Calculated properties

Q: What does rev-vdW-DF2 give for an ordered monolayer of the sulfonic acid C8H18O3S (R-SO3H → RSO3* + H*, R = octyl, H* on a surface anion) on pristine (110) surface of rutile SnO2 (2.33 × 10¹⁴ molecules/cm², 1 per cell) (remark: this kind of calculation missed its lab check; sensitive to the slab's thickness; such changes were mostly too negative)?
A: The change in work function on coating (the step in the vacuum level, with no band bending) is -1.21 eV.

Q: What does r²SCAN+rVV10 give for a single Pt adatom on diamond(111) with one H on each top C atom (remark: this method missed its lab check on metal adatoms; it has partly or wholly broken a bond of the surface)?
A: The adsorption energy from the free atom (negative if bound) is -2.721 eV.

Task: estimate the r²SCAN with a full core hole result for an O atom (neighbours Ga at 2.00 Å (which has 5 O), In at 2.08 Å (6 O), Ga at 2.14 Å (6 O), In at 2.19 Å (6 O)) in In-Ga-O in the amorphous phase (In:Ga at. ratio 2:1) (quenched sample no. 2, free of defects, convolved with a 1 eV broadening function, energies calibrated on the observed peak of ZnO) (remark: such values missed their lab check; a learned potential made the glass).
Answer: onset of the O K-edge absorption (where the cross-section reaches 0.25 Mb) 532.07 eV, centroid of the O K-edge absorption (over 528 to 548 eV) 538.30 eV, peak energy of the O K-edge absorption (1st of 2 peaks) 535.0 eV and peak energy of the O K-edge absorption (2nd of 2 peaks) 540.2 eV

Task: estimate the RPBE on rescaled r²SCAN geometries result for O trapped at a vacancy of B in TaB2 (P6/mmm) (remark: not checked against measurements; the real crystal is probably full of vacancies, unlike this ideal one).
Answer: log10 of the vacancies per host atom needed to trap half of the O (100 °C) -8.7, log10 of the vacancies per host atom needed to trap half of the O (400 °C) -5.1 and log10 of the vacancies per host atom needed to trap half of the O (800 °C) -3.5

Task: estimate the r²SCAN result for Ru substituting for Sc at the coincidence interface of Al3Sc(111) with Ru(0001) (Sc-site substitution 1.8 Å from the interfacial plane, one impurity atom per 0.87 nm², supercell of 3:13 surface unit cells, 16.1° in-plane rotation, 2.7% and 2.7% strain applied to Ru) (remark: not checked against measurements; an idealized interface, with no sites tried inside the Ru).
Answer: segregation energy from a substitutional site in bulk Al3Sc (negative if bound) -1.23 eV

Q: What does PBEsol at r²SCAN's lattice give for N on the O site adjacent to Si on the Hf site (N_{O}–Si_{Hf}) in polar orthorhombic hafnium oxide (Pca2_1, no. 29) (charge +1, at a 3-fold site of O, C1 symmetry, local vibrational mode: the 3rd highest of 3) (remark: its lab check passed, but had no case like this; may lie within the host's longitudinal optical band)?
A: The harmonic wavenumber is 801 cm-1.

Q: What does HSE give for Cu on the Ga site (Cu_{Ga}) in CuAu-I ordered GaInAs2 (M_tot = 1 μ_B at q = -1, M_tot = 0 μ_B at q = -2) (remark: such energies were too low in their lab check)?
A: The vertical emission energy if radiative (electron capture at charge -1) is 0.07 eV, the vertical photoionization energy (electron release from charge -2) is 0.26 eV, the vertical emission energy if radiative (hole capture at charge -2) is 0.37 eV and the vertical photoionization energy (hole release from charge -1) is 0.56 eV.

Task: estimate the TASK on r²SCAN+rVV10 geometries result for 2H-phase MoTe2 (P63/mmc) with 6.25% substitution of Sb for Te (dopant density 1.6×10²¹ cm⁻³) (layered crystal in bulk form, neutral dopant superlattice, r2SCAN+rVV10 cell parameters of the undoped host, SOC excluded) (remark: not checked against measurements).
Answer: shift on doping of the lowest level into which the valence band edge splits -0.376 eV, spectral weight of the lowest level into which the valence band edge splits 24 %, shift on doping of the second-lowest level into which the valence band edge splits 0.317 eV and spectral weight of the second-lowest level into which the valence band edge splits 70 %

Q: What does r²SCAN with semicore states give for a Zn atom (bonded to 5 O at 2.02 to 2.16 Å) in Ga-Zn-O in the amorphous phase (Ga:Zn at. ratio 5:1) (pristine, quenched model 8) (remark: such values missed their lab check; a learned potential made the glass)?
A: The quadrupole coupling C_Q of ⁶⁷Zn is 12.2 MHz.

Task: estimate the r²SCAN result for the F-H complex (off-center substitutional F at the Ru site, interstitial H) in hexagonal Ru (ruthenium) (P6_3/mmc, no. 194) (96-site cell, pair separation 2.05 Å, no common host neighbours, F with 3 and H with 3 Ru neighbours) (remark: not checked against measurements; may include binding to the vacancy beside F; the interaction reaches far, so further shells and periodic images may matter).
Answer: binding energy (positive if they attract) 0.468 eV

Task: estimate the PBE0-D3(BJ) on r²SCAN+rVV10 geometries result for one triplet O2 molecule in glassy Ta3N5 (lowest-energy interstitial site of one cell, centre 2.7 Å from the nearest pristine host atom, shortest contact with the host O···N 2.73 Å) (remark: not checked against measurements; a learned potential made the glass; the search can miss sites where the gas takes an electron or reacts; for the intact gas, which may also react with the glass).
Answer: solution energy (from the free gas, negative if bound) -0.05 eV

Task: estimate the HISS result for oxygen vacancy (V_O) in the vicinity of the HfSiO4/Si(001) interface (0.7 Å into a-HfSiO4 from interface 2 (lower Si(001)/a-HfSiO4 interface), site bonded to 2 Hf and 1 Si) (remark: one site in one model; a metastable level in HSE06; not converged with the cell's size; a lower structure may be missing; the same calculation in HSE06 missed its lab check).
Answer: transition level above valence band of Si (+2/+1) 0.22 eV

Q: What does r²SCAN+rVV10 give for a single Ti atom adsorbed at the B step edge (triangular microfacet) of Ag(111) (remark: this method missed its lab check on metal adatoms; one such structure, met by chance)?
A: The adsorption energy from the free atom, once it has entered or rearranged the surface is -3.665 eV.

Task: estimate the transition-state theory on HSE06-D3(BJ)//r²SCAN+rVV10 result for the etch step NF3(g) → F (on 1 Zn) + F (on 2 Zn) + NF (on 1 O), with the surface's Zn-O formed, and Zn-O parted (NF3 breaking its N-F bond) on adsorbate-free wurtzite-type ZnO(10-10) (1.34 nm² surface cell) (remark: not checked against measurements; a lower path may exist).
Answer: log10 of the rate of crossing the barrier in s⁻¹ (from the gas at 1 Torr, per free site, 25 °C) -6.4, log10 of the rate of crossing the barrier in s⁻¹ (from the gas at 1 Torr, per free site, 250 °C) -2.8, log10 of the rate of crossing the barrier in s⁻¹ (from the gas at 1 Torr, per free site, 600 °C) -0.7, log10 of the rate constant of crossing the barrier in s⁻¹ (from the adsorbed state, 25 °C) 0.3, log10 of the rate constant of crossing the barrier in s⁻¹ (from the adsorbed state, 250 °C) 5.5 and log10 of the rate constant of crossing the barrier in s⁻¹ (from the adsorbed state, 600 °C) 8.3

Task: estimate the r²SCAN+rVV10 result for non-polar orthorhombic (Pbcn) ZrO2 with S on 3.12% of the anion sites (stress-free, Zr32O62S2 cell).
Answer: mean Bader charge of Zr 2.68 e, mean Bader charge of O -1.34 e and mean Bader charge of S -1.18 e

Task: estimate the harmonic transition-state theory on RPBE//rev-vdW-DF2 result for the reaction Mo((CH3)3CN)2Cl2* → Mo((CH3)3CN)Cl2* + (CH3)3CN* on Mo(110) precovered with 5.7 CH3 per nm² (surface cell area 1.75 nm²) (remark: the barrier may be too high, as the path starts above the reactants' lowest state; may be too fast, as any rise to the separated fragments isn't counted).
Answer: log10 of the reaction probability per collision from the gas (300 °C, if the layer doesn't block it) -36.4

Q: What does r²SCAN give for V_O + Cl near the Si4O5N2/Si(001) interface (0.3 Å into the a-Si4O5N2 from interface 1) (remark: one site in one model; its depth differs with its charge; the same calculation in HSE06 missed its lab check)?
A: The transition level above valence band of Si (+1/0) is 0.12 eV.

Task: estimate the r²SCAN molecular dynamics result for the recoil ejection of H from the surface of initially bare W(110), then modified (added H: 10.6 per nm²) (kick along the outward normal to the H atom, which has 3 H-W bonds to the surface and is outermost, 0.85 nm² cell at 0 K, one trajectory after a recoil of 3.454 eV).
Answer: magnetic moment within the H's atomic spheres (at 2.15 fs) 0.00 μB, magnetic moment within the H's atomic spheres (at 4.65 fs) 0.00 μB, magnetic moment within the H's atomic spheres (at 7.95 fs) 0.00 μB, magnetic moment within the H's atomic spheres (at 12.65 fs) 0.32 μB and magnetic moment within the H's atomic spheres (at 18.82 fs) 0.35 μB

Q: What does detailed balance with unit sticking on RPBE//rev-vdW-DF2 give for EtCpH adsorbed on Ir(100) (EtCpH: 1-ethylcyclopentadiene) (remark: the same calculation in rev-vdW-DF2 missed its lab check on binding energies)?
A: The log10 of the desorption rate constant in s⁻¹ (200 °C) is 5.8, the log10 of the desorption rate constant in s⁻¹ (300 °C) is 8.2 and the log10 of the desorption rate constant in s⁻¹ (400 °C) is 9.8.

Q: What does rev-vdW-DF2 give for the reaction Al(CH3CH(CH2)CH3)3* → Al(CH3CH(CH2)CH3)2* + CH3CH(CH2)CH3* on Al/Sc-terminated Al3Sc(111) precovered with 2.0 Me-amd per nm² (2.03 nm² cell, Me-amd: N,N'-dimethylacetamidinate) (remark: the layer rearranges into a higher form than its reference, and a lower one may exist)?
A: The Al-C distance in the transition state (breaking bond) is 2.56 Å, the magnitude of the transition state's imaginary frequency (rigid slab) is 46 cm-1, the net Bader charge on the adsorbate in the transition state is -1.05 e and the zero-point correction to the forward barrier is -0.02 eV.

Q: What does r²SCAN give for a Ga atom (bonded to 6 O; 3.81 Å from the defect) at an O vacancy (charge +2; the missing O was bonded to 2 Ga; nearest metals Ga at 1.9 Å, Ga at 2.7 Å, Ga at 2.8 Å, In at 2.8 Å and Ga at 3.1 Å) in amorphous In-Ga oxide (In:Ga = 1:2) (remark: not checked against measurements; a learned potential made the glass; without the cell's charged background, about 0.2 eV higher per unit of positive charge; with the core hole its sign may differ)?
A: The initial-state Ga 1s binding-energy shift (relative to its element's mean in the defect-free film) is -0.23 eV and the initial-state Ga 1s binding-energy shift (relative to the same atom without the defect) is 0.18 eV.

Q: What does r²SCAN ΔSCF give for an O atom (neighbours Ga at 1.80 Å (which has 4 O), Ga at 1.83 Å (4 O), Zn at 2.22 Å (5 O); 3.14 Å from the defect) at an O vacancy holding one H (charge +1; as H on metal; the missing O was bonded to 3 Ga; nearest metals Ga at 1.8 Å, Ga at 1.9 Å, Ga at 2.8 Å, Ga at 3.5 Å and Ga at 3.7 Å) in amorphous Ga-Zn oxide (Ga:Zn = 2:1) (remark: not checked against measurements; a learned potential made the glass; includes a lasting rearrangement of the glass; without the cell's charged background, about 0.2 eV higher per unit of positive charge)?
A: The core-level O 1s binding-energy shift (relative to its element's mean in the defect-free film) is -0.23 eV.

Q: What does r²SCAN give for O-vacancy defect near the interface between Al2O3 and GaN(0001) (4.8 Å into the amorphous Al2O3 from interface 1, the Ga face, (0001), of GaN against Al2O3, total charge +2, reaction: H in the O vacancy + H on a nearby anion → the vacancy + H2) (remark: one path at one site in one model; only H's modes are counted, with one too many at the saddle; not checked against measurements)?
A: The zero-point correction to the forward barrier (with hydrogen) is -0.139 eV, the zero-point correction to the forward barrier (with deuterium) is -0.098 eV, the zero-point correction to the reverse barrier (with hydrogen) is -0.031 eV, the zero-point correction to the reverse barrier (with deuterium) is -0.022 eV, the zero-point correction to the reaction energy (with hydrogen) is -0.108 eV and the zero-point correction to the reaction energy (with deuterium) is -0.076 eV.

Q: What does r²SCAN ΔSCF on r²SCAN+rVV10 geometries give for an O atom (bonded to C) of intact adsorbed CO on AlN(0001) with 75% F coverage relative to the top-layer Al sites (at a coverage of 1.00/nm²) (remark: not checked against measurements; the slab has an unscreened polarization field; a bond of the surface opens)?
A: The initial-state part of the O 1s shift (relative to O bonded to C in gaseous CO) is 1.50 eV.